Simulation summary

crystal & functional & remark & log10 k_des (s⁻¹) at 200 °C & log10 k_des (s⁻¹) at 300 °C & log10 k_des (s⁻¹) at 400 °C \\
\hline
MoOBr₄ on the (110) surface of molybdenum & detailed balance with unit sticking on r2SCAN+rVV10//rev-vdW-DF2 & the same calculation in rev-vdW-DF2 missed its lab check on binding energies; some starts fell apart, so it may be short-lived & -58.6 & -45.4 & -36.1 \\
C₂H₄ on the (101̄5) surface of ruthenium & detailed balance with unit sticking on optB88-vdW//rev-vdW-DF2 & the same calculation in rev-vdW-DF2 missed its lab check on binding energies & -1.4 & 1.7 & 3.8 \\
MoCl₃ on Si-terminated tetragonal MoSi₂(112) & detailed balance with unit sticking on rev-vdW-DF2 & this method missed its lab check on binding energies; some starts fell apart, so it may be short-lived & -32.7 & -23.8 & -17.6 \\
TiBr₄ on a C54 TiSi₂(131) surface terminated by both Si and Ti atoms (indexed with a < b < c) & detailed balance with unit sticking on r2SCAN+rVV10//rev-vdW-DF2 & the same calculation in rev-vdW-DF2 missed its lab check on binding energies; some starts fell apart, so it may be short-lived & -22.0 & -15.2 & -10.4 \\